First-principles data

rev-vdW-DF2 gives the reaction CH2CHOH* → CH2COH* + H* on Ir(111) (remark: this method missed its lab check) an activation barrier relative to the adsorbed reactant of 0.39 eV and a transition-state energy referenced to the vapour-phase reactant of -1.13 eV.

r2SCAN ΔSCF on r2SCAN+rVV10 geometries predicts that a Cl atom (bonded to B; accepting an H bond from O) of intact adsorbed BCl3 on hydroxylated (-111) surface of monoclinic HfO2 with 2.3 terminal and 2.3 bridging OH groups per nm² (adsorbate coverage of 0.76 per nm²) (remark: not checked against measurements; a bond of the surface opens) has an EB(Cl 2p3/2) − EB(Cl 2p3/2, Cl bonded to B in BCl3 gas) of -2.55 eV, a Cl 2p3/2 initial-state shift vs. B-bound Cl in BCl3(g) of -1.27 eV and a final-state term of ΔBE(Cl 2p3/2) vs. gas-phase BCl3 (reference Cl bonded to B) of -1.28 eV.

rev-vdW-DF2 on r2SCAN+rVV10 geometries gives the reaction Si-F + NH3 → Si-NH2 + HF of one molecule with one Si-F bond in F-doped silicon oxide (SiOF) with 7 at.% F (amorphous Si36F8O68 model) (at one 1.58 Å bond picked for a low transition state, with the attacked Si bonded to F at 1.58, O at 1.60, O at 1.61 and O at 1.62 Å, and the leaving F to Si at 1.58 Å, the 1st of 2 such) (remark: not checked against measurements; the glass is a bond-switching model) a relative energy ΔE of the reactant complex (free gas + empty glass = 0) of -0.14 eV.

HSE06 gives an O vacancy holding one H in amorphous In-Ga-Zn oxide (In:Ga:Zn = 1:1:4) (mean over sites, Fermi level at the conduction band minimum, against ½O2 and ½H2) (remark: a learned potential made the glass; not checked against measurements) a defect formation energy E^f[X^q] for q = +1 of 3.16 eV.

HSE06 gives a regular Hf atom (as a self-trapping site) near the interface of amorphous HfO2 on amorphous SiO2 (site in the amorphous HfO2 film, 1.7 Å off interface 1, CN = 6 (O)) (remark: one site in one model; the glass itself may hold the carrier; this method missed its lab check; includes rebonding) a vertical defect level above the valence band edge of amorphous HfO2, charge state -1 to 0 of 3.73 eV, an energy gained by relaxing the defect in charge state 0 from the geometry of charge state -1 of 1.39 eV and a total mass-weighted displacement, 0/-1 of 16.6 amu^½ Å.

scalar-relativistic Hartree-Fock gives a homonuclear pair of neutral thallium atoms in isolation (lowest state found, referenced to the free atoms) (remark: not checked against measurements; lacks spin-orbit coupling, which matters here) a pair potential V(r) at r = 1.2 Å of 181.8 eV, a pair potential V(r) at r = 1.3 Å of 120.0 eV, a pair potential V(r) at r = 1.4 Å of 78.89 eV, a pair potential V(r) at r = 1.5 Å of 51.95 eV, a pair potential V(r) at r = 1.6 Å of 34.33 eV and a pair potential V(r) at r = 1.8 Å of 15.04 eV.

rev-vdW-DF2 gives the reaction Co(acac)3(g) + 2 SiHCl3(g) + 3/2 H2(g) → CoSi(s) + SiCl4(g) + 6 C2H4(g) + 3 CO2(g) + 2 HCl(g) (acac: acetylacetonate) (remark: this method missed its lab check, putting depositions too far uphill) an electronic reaction energy ΔEr of 4.40 eV, a Gibbs reaction energy at 200 °C, all gases at 1 bar each of -1.52 eV, a Gibbs reaction energy at 300 °C, all gases at 1 bar each of -2.69 eV and a Gibbs reaction energy at 400 °C, all gases at 1 bar each of -3.83 eV.

LDA + Kubo-Greenwood on PBEsol geometries predicts that the amorphous phase of Ir65Si35 (generated by the melt-quench method, ionic motion neglected) (remark: the same calculation in r2SCAN missed its lab check on glasses; not fully relaxed; a learned potential made the glass) has a residual (temperature-independent) part of the resistivity of 202 μΩ cm.

r2SCAN-D4//ωB97X-D3(BJ) predicts that the gas-phase dissociative electron attachment e⁻ + SiMe2(SiH3) → SiMe(SiH3) + CH3⁻ (remark: not checked against measurements) has a thermodynamic energy threshold E_thr at 0 K of 3.09 eV.

r2SCAN+rVV10 gives MoCl5 adsorbed on a full inhibitor layer of methanethiol (bound by MeSH → CH3S* + ½ H2; 8.1 per nm²), less one molecule per cell, on clean tungsten (110) surface (surface cell area 1.48 nm²) (remark: not checked against measurements; the adsorbed precursor is ionized, so this holds only at about one per cell; the reference layer relaxed to a lower form) an adsorption energy for molecular (undissociated) adsorption, negative if favourable of -2.66 eV.

r2SCAN+rVV10 gives the reaction Ru(PhEt)(Et-chd) → Ru(PhEt)* + Et-chd* (Ru(PhEt)(Et-chd) = (1-ethyl-1,4-cyclohexadiene)(ethylbenzene)ruthenium) at a full inhibitor layer of ethanol (bound by EtOH → C2H5O* + ½ H2; 5.7 per nm²), less one molecule per cell, on clean ruthenium (0001) surface (surface cell area 1.57 nm²) (remark: not checked against measurements; the inhibitors move aside, over an unknown barrier; the top may be a constrained point on the way into the layer) a transition-state energy relative to the separated reactants of 1.02 eV and an inhibitor-induced shift in transition-state energy (inhibited minus uninhibited surface, each at its best site) of 3.13 eV.

harmonic transition-state theory on rev-vdW-DF2 gives the reaction CH2CH2I* → CH2CHI* + H* on Mo(110) (remark: this method missed its lab check on barriers; the path may rise further; only an estimate, as no saddle converged; a reactant or product has no intact minimum) a log10 of the forward rate constant in s⁻¹ at 200 °C of 11.2, a log10 of the forward rate constant in s⁻¹ at 300 °C of 11.4 and a log10 of the forward rate constant in s⁻¹ at 400 °C of 11.5.

collision theory for hard spheres 5 Å across predicts that the gas-phase reaction RuO4 + Si(NH2)3 → RuO3 + Si(O)(NH2)3 (second reactant: a molecular model of a K centre, which is a threefold Si with an unpaired electron; surface modeled: silicon nitride) (remark: not checked against measurements; no saddle was found, and the real rate may be far lower; the pair has a much lower bound form, so the molecule may stay on the site instead; one step's saddle wasn't found in DFT; the pair may be trapped as a complex) has an upper bound on log10(k∞/cm³ molecule⁻¹ s⁻¹) at 100 °C of -9.5, an upper bound on log10(k∞/cm³ molecule⁻¹ s⁻¹) at 200 °C of -9.5, an upper bound on log10(k∞/cm³ molecule⁻¹ s⁻¹) at 300 °C of -9.4 and an upper bound on log10(k∞/cm³ molecule⁻¹ s⁻¹) at 400 °C of -9.4.

harmonic transition-state theory on RPBE//rev-vdW-DF2 gives the reaction Cu(P(CH3)3)(acac)* → Cu(P(CH3)3)* + acac* on Al-terminated θ-CuAl2(001) (acac: acetylacetonate) (remark: a bond is so stretched that an adsorbate may be little more than its pieces; the barrier may be too low, as DFT didn't follow the whole path) a log10 of the forward rate constant in s⁻¹ at 200 °C of 10.8, a log10 of the forward rate constant in s⁻¹ at 300 °C of 11.1 and a log10 of the forward rate constant in s⁻¹ at 400 °C of 11.3.

RPBE gives Si replacing Rh at the coincidence interface of RhAl(110) with O-terminated α-quartz SiO2(0001) (areal solute density 1/1.25 nm⁻², commensurate 10:6 surface cells, θ = 0°, ε(SiO2) = 0.9%, -1.1%) (remark: not checked against measurements; an idealized interface, with no sites tried inside the SiO2; the partner has distorted) a solute segregation energy to the energetically preferred site from a substitutional site in bulk RhAl (negative if bound) of -5.74 eV.

optB88-vdW//r2SCAN+rVV10 gives the reaction O-H* + MoOF4 → O-MoF4(OH)* on wurtzite CoO(0001) with 5.7 bridging OH per nm² (a model of cobalt's native oxide) (1.40 nm² cell) (remark: not checked against measurements; its electronic state is in doubt; other bonds change too; this method nearly closes the oxide's gap) a reaction energy to the adsorbed products relative to the separated reactants (annealed surface) of -1.80 eV.

harmonic transition-state theory on r2SCAN+rVV10//rev-vdW-DF2 gives SiH2F(a) → SiHF(a) + H(a) on the Si-terminated (10-12) face of TaSi2 (remark: the same calculation in rev-vdW-DF2 missed its lab check on barriers; the surface itself rearranges) a log10 of the forward rate constant in s⁻¹ at 200 °C of 10.8, a log10 of the forward rate constant in s⁻¹ at 300 °C of 11.1, a log10 of the forward rate constant in s⁻¹ at 400 °C of 11.4 and a log10(k_rev/s⁻¹) at 300 °C, per site at unit coverages of 7.7.

r2SCAN predicts that an O atom (bonded to 3 In and 1 Ga; 3.06 Å from the defect) at an O vacancy (charge 0; the missing O was bonded to 2 In and 1 Ga; nearest metals Ga at 1.6 Å, In at 1.8 Å, In at 1.9 Å, In at 3.1 Å and Ga at 3.3 Å) in amorphous multicomponent oxide with In, Ga and Zn cations in a mole ratio of 4:2:3 (remark: such values missed their lab check; a learned potential made the glass) has a NQCC C_Q for ¹⁷O of -2.99 MHz and a η (EFG) of 0.29.

r2SCAN predicts that an O atom (bonded to 1 In and 2 Ga; 3.75 Å from the defect) at interstitial H (charge -1; as H on metal; nearest metals In at 1.9 Å, In at 2.0 Å, Zn at 2.8 Å, In at 2.9 Å and Ga at 3.2 Å) in amorphous multicomponent oxide with In, Ga and Zn cations in a mole ratio of 1:4:1 (remark: not checked against measurements; a learned potential made the glass; usually not the lowest form at this charge; without the cell's charged background, about 0.2 eV higher per unit of positive charge; with the core hole its sign may differ) has an initial-state chemical shift of the O 1s binding energy from its mean in the defect-free film of -0.19 eV and an initial-state contribution to the O 1s binding energy shift, referenced to the same atom with no defect present of -0.67 eV.

G₀W₀@r2SCAN + r2SCAN relaxation energies gives interstitial Pt in rutile SnO2 [P42/mnm] (remark: a lower state may be missing; spin-orbit coupling matters here, and is left out; less sure for a partly filled d or f shell; an unsure finite-size correction; a charge may not be stable; the host's gap may be too narrow; a doubtful quasiparticle; not converged with the cell's size; not checked against measurements) a (+4/+3) thermodynamic transition level above the valence band edge of 1.59 eV.

r2SCAN+rVV10 gives a 3-atom Ta cluster on bare AlN(10-10) (lowest heaped or upright form) a min. d(Ta–Ta), intracluster of 2.42 Å, a min. distance to a surface nitrogen atom of 2.11 Å, an overall charge state of the cluster from Bader charge analysis of 0.52 e, a Σm_Hirshfeld over the cluster atoms (spin only) of 0.4 μB and an adhesion energy from a single-point free-cluster reference at the supported geometry (positive if bound) of 7.03 eV.

transition-state theory on r2SCAN+rVV10 predicts that the etch step (*Si)2(*SiCl)GeCl + HCl(g) → (*Si)2GeCl2 + *SiHCl (HCl breaking the Ge-Si dimer bond; Ge in place of the reacting Si atom) on mono-Cl-terminated Si(100)-(2×1) (one Cl bonded to each dimer atom) (1.18 nm² supercell) (remark: this method missed its lab check on barriers; a lower path may exist) has a log10 of the rate per vacant site in s⁻¹ for barrier crossing from the gas phase, 1 Torr and 25 °C of -26.2, a log10 of the rate per vacant site in s⁻¹ for barrier crossing from the gas phase, 1 Torr and 250 °C of -13.6, a log10 of the rate per vacant site in s⁻¹ for barrier crossing from the gas phase, 1 Torr and 600 °C of -6.8, a lg(k/s⁻¹) at 25 °C, reactant already adsorbed of -19.7 and a lg(k/s⁻¹) at 250 °C, reactant already adsorbed of -6.2.

r2SCAN-D4//ωB97X-D3(BJ) predicts that the gas-phase formation of SiCl3OCH3 and HCl from SiCl4 and CH3OH by protonolysis has a H(products) − H(reactants) at 298 K of -29.9 kJ mol⁻¹.

HSE06 gives an O atom (bonded to 2 Si at 1.62 to 1.64 Å with an angle of 151°; 0.5 Å into the amorphous SiO2 from the interface) in a stack of Si0.75Ge0.25(110)/SiO2 heterostructure with the Si0.75Ge0.25 epitaxially strained to Si (remark: one small model of the interface) a q_IAO(O) in the ground state of -0.91 e.

ωB97X-D3(BJ) predicts that gaseous Zn(CF3)⁺ (singlet, cation of: (trifluoromethyl)zinc) has a zinc–carbon distance of 2.097 Å.

r2SCAN+rVV10 gives the reaction O-[C5H13O2Si]* + HfCl4 → O-HfCl3* + [C5H13O2Si]Cl at a full inhibitor layer of trimethoxy(propyl)silane (bound by Si(nPr)(OMe)3 + H* → SiC5H13O2* + CH4O; 1.6 per nm²) on amorphous Ta2O5 with 4.7 OH per nm² (1.27 nm² cell) (remark: one patch of a glass that a learned potential made; the slab has a lower form) a Bader charge of the reacting O atom at the transition state of -1.40 e, a Bader charge of the reacting Si atom at the transition state of 3.15 e, a Bader charge of the reacting Hf atom at the transition state of 2.54 e and a Bader charge of the reacting Cl atom at the transition state of -0.76 e.

HSE06 gives Fe_Ga in β-Ga2O3 [C2/m, no. 12] (charge 0, spin 5/2, on the Ga site with 6 O at a mean 2.00 Å, about Cs symmetry, nucleus: Ga with 4 O at 1.83 to 1.86 Å, 3.34 Å from the atom with the most spin, mean of 2 alike) a ⁶⁹Ga nuclear quadrupole coupling eQV_zz/h of 15.9 MHz, a quadrupole asymmetry parameter of 0.76, an integrated spin magnetization in the atom's Voronoi volume of 0.005 electrons, a s-orbital spin population in the atom's PAW sphere of 0.001 electrons, a Np↑ − Np↓ in the atom's PAW sphere of 0.003 electrons and an atomic d spin population ρd (PAW sphere) of 0.002 electrons.

PBEsol predicts that Sn_i in monoclinic ZrO2 (at the lowest point of the migration energy curve) (remark: a rival form or path lies close; not checked against measurements) has a lowest principal elastic dipole moment at charge 0 (positive sign: defect expands the lattice) of 11.6 eV, an intermediate principal elastic dipole component, charge 0 (sign convention: positive = expansive) of 25.2 eV and a largest principal value of the elastic dipole tensor in charge state 0 (positive for lattice expansion) of 28.5 eV.

HSE06 gives V_O in TiN(001)/m-ZrO2(010)/TiN(001) with 5.5 additional O/nm² (3-fold Zr-coordinated site in m-ZrO2, 9.3 Å from the electrode's outermost plane at interface 1, 9.2×10¹³ cm⁻²) (remark: one site in one model; another charge is nearly as low) a charge state q(EF = EF,electrode) of 1 e, a Bader electron transfer from the defect to the electrode of 0.39 and a shortest distance across the vacancy, Zr-Zr of 3.47 Å.

DD-r2SCAN gives Li on Ga's site next to interstitial H in wurtzite GaN [P63mc] (net spin 2 μB at charge +1 and 1 μB at charge 0) (remark: the carrier changes its orbital on the way; from an extrapolated curve; such barriers missed their lab check, and real ones can be far lower) an Eb,p (classical, CC diagram, q = 0 before capture) of 0.03 eV and a nonradiative hole capture barrier in the Marcus approximation, charge state 0 before capture of 0.04 eV.

r2SCAN+rVV10 gives the reaction [C4H12NSi]* + Ru(chd)(CO)3 → [C4H12NSi]Ru(chd)(CO)2* + CO (Ru(chd)(CO)3 = tricarbonyl(1,3-cyclohexadiene)ruthenium) at a full inhibitor layer of bis(dimethylamino)dimethylsilane (bound by SiMe2(NMe2)2 + H* → SiC4H12N* + C2H7N; 0.7 per nm²) on SiOCH model surface of methylated a-SiO2 (2.8 Si-CH3/nm², 1.4 OH/nm²) (surface cell area 1.45 nm²) (remark: not checked against measurements; one patch of a glass that a learned potential made; the slab may have a lower form) a reaction energy from the separated reactants to the adsorbed products of 0.63 eV and a ΔEr for non-interacting reactants going to non-interacting products of 0.78 eV.

HSE06 predicts that Sn substituting for Ga in free-standing monolayer GaTe (remark: not checked against measurements) has a formation energy when neutral (from α-Sn and solid Ga) of 1.51 eV.